DFT results

formula & symmetry & case & theory & remark & lowest resonant phonon-scattering frequency, sharp or broad, from the scattering phase shifts [THz] \\
\hline
AlN & - & $\mathrm{Ni_{Al}}$, neutral, 3 unpaired electrons & HSE06 (partly with r2SCAN force constants) + T-matrix & not checked against measurements; leaves out scattering by the defect's spin or reorientation & 5.9 \\
β-Si$_{3}$N$_{4}$ & P6$_{3}$/m, No. 176 & substitutional vanadium on the silicon site, charge -1, 2 unpaired electrons & r2SCAN + T-matrix & not checked against measurements; the defect's scattering is probably a little low; a charged defect's resonance can depend on the cell's size; leaves out scattering by the defect's spin or reorientation; this method makes the pure crystal's conductivity far too high & 4.8 \\
4H-SiC & - & $\mathrm{Ru_{Si}}$, 4H polytype, hexagonal (h) Si site, neutral & r2SCAN + T-matrix & not checked against measurements & 4.5 \\
Ge & - & $\mathrm{Sr_{Ge}}$, charge -2, Sr relaxed off the site, like an interstitial beside a vacancy & HSE06 (partly with r2SCAN force constants) + T-matrix & not checked against measurements; from a small supercell, whose images affect the defect strongly; rough, as an atom is too loosely held to be harmonic & 0.62 \\
MgO & Fm-3m & Zr on Mg's site, charge +2 & r2SCAN + T-matrix & not checked against measurements; the defect's scattering is probably a little low; a charged defect's resonance can depend on the cell's size & 5.5 \\
InP & - & $\mathrm{K_{In}}$, charge -2, K relaxed off the site & HSE06 (partly with r2SCAN force constants) + T-matrix & not checked against measurements; the defect's scattering is probably a little low; a charged defect's resonance can depend on the cell's size & 1.5 \\
α-Ga2O3 & R-3c & As on O's site, charge -1 & r2SCAN + T-matrix & not checked against measurements; the defect's scattering is probably a little low; a charged defect's resonance can depend on the cell's size & 2.0 \\
rutile SnO$_{2}$ & - & $\mathrm{Fe_{i}}$, charge +2, 4 unpaired electrons & r2SCAN + T-matrix & not checked against measurements; the defect's scattering is probably a little low; a charged defect's resonance can depend on the cell's size; leaves out scattering by the defect's spin or reorientation & 2.9 \\
bixbyite In$_{2}$O$_{3}$ & - & $\mathrm{Sb_{In}}$, S6-symmetric In site, charge +2 & PBEsol (partly with r2SCAN force constants) + T-matrix & not checked against measurements; the defect's scattering is probably a little low; a charged defect's resonance can depend on the cell's size & 3.6 \\
alpha-Al2O3 & R-3c & Cd on Al's site, charge -1 & PBEsol (partly with r2SCAN force constants) + T-matrix & not checked against measurements; the defect's scattering is probably a little low; a charged defect's resonance can depend on the cell's size & 3.3 \\
BN & F$\bar{4}$3m, No. 216 & $\mathrm{Fe_{B}}$, charge -2, 3 unpaired electrons & r2SCAN + T-matrix & not checked against measurements; the defect's scattering is probably a little low; a charged defect's resonance can depend on the cell's size; leaves out scattering by the defect's spin or reorientation & 6.7 \\
wurtzite BeO & P6$_{3}$mc, No. 186 & $\mathrm{Hf_{Be}}$, charge +2 & PBEsol (partly with r2SCAN force constants) + T-matrix & not checked against measurements; the defect's scattering is probably a little low; a charged defect's resonance can depend on the cell's size; rough, as a distortion around the defect is nearly unstable & 2.5 \\
ZnInGaO$_{4}$ & R3m, No. 160 & oxygen vacancies, ordered model, (1 Ga + 3 Zn)-coordinated O site, neutral & r2SCAN + T-matrix & not checked against measurements; the real, disordered material conducts heat much less well; a lower structure may have been missed; this charge state may not be the stable one & 2.3 \\
wurtzite GaN & P63mc & interstitial Ta, charge +3 & r2SCAN + T-matrix & not checked against measurements; the defect's scattering is probably a little low; a charged defect's resonance can depend on the cell's size & 1.4 \\
InN & - & $\mathrm{P_{N}}$, neutral & PBEsol (partly with r2SCAN force constants) + T-matrix & not checked against measurements; the host's gap nearly or wholly closes in this functional & 2.2 \\
zinc-blende GaSb & F-43m & Na on Ga's site, charge -2, Na relaxed off the site, like an interstitial beside a vacancy & r2SCAN + T-matrix & not checked against measurements; the defect's scattering is probably a little low; a charged defect's resonance can depend on the cell's size & 1.4 \\